rev-vdW-DF2 predicts that the band of the rock of BH2 bonded to two Ge (mixed with the twist of BH2 bonded to two Ge; one mode per cell) at the reacting site after the step B2H6(g) → BH3* + BH3(g) (at the two atoms of one dimer (bare Ge and bare Ge)) on otherwise H-covered Si(001)-2×1, with its top layer of Ge (2.4 nm² cell) (remark: not checked against measurements; the product may have lower forms) has an infrared band strength per cell for out-of-plane polarisation of 0.0 km/mol.